(101̄0)-oriented Fe₆Ge₂B surface (P6̄2m, hexagonal) / DFT (r2SCAN) / vacuum work function: 4.63 eV
Nb2Co3Ge (P63/mmc), (10-11) surface / DFT (r2SCAN) / vacuum work function: 3.99 eV
OsAl (Pm-3m), (100) surface / DFT (r2SCAN) / vacuum work function: 4.10 eV
Zr-Mn-Ir compound Zr₂Mn₃Ir (R3̄m, rhombohedral), (011̄2) face / DFT (r2SCAN) / vacuum work function: 3.89 eV
Pd-Ag compound Pd₄Ag₃ (Immm, orthorhombic), (110) face / DFT (r2SCAN) / vacuum work function: 4.94 eV
Ag-Au-Cd compound Ag₆Au₃Cd₂ (P1̄, triclinic), (210) face / DFT (r2SCAN) / vacuum work function: 4.53 eV
Ti2NbC (C2/m), (101) surface / DFT (r2SCAN) / vacuum work function: 3.60 eV
(112)-oriented Sc₄As₂O surface (I4/mmm, tetragonal) / r2SCAN+rVV10 / vacuum work function: 3.65 eV
rhodium bismuth sulfide (Rh₃Bi₂S₂) (C2/m, monoclinic), (001) face / DFT (r2SCAN) / vacuum work function: 4.56 eV
Mg-Tl compound Mg₇Tl₅ (C2/m, monoclinic), (311) face / r2SCAN+rVV10 / vacuum work function: 3.83 eV
titanium vanadium oxide (Ti₂VO₅) (Cmcm, orthorhombic), (023) face / DFT (r2SCAN) / vacuum work function: 3.59 eV
Hf-Nb-Mo compound HfNb₂Mo (Immm, orthorhombic), (013) face / DFT (r2SCAN) / vacuum work function: 3.71 eV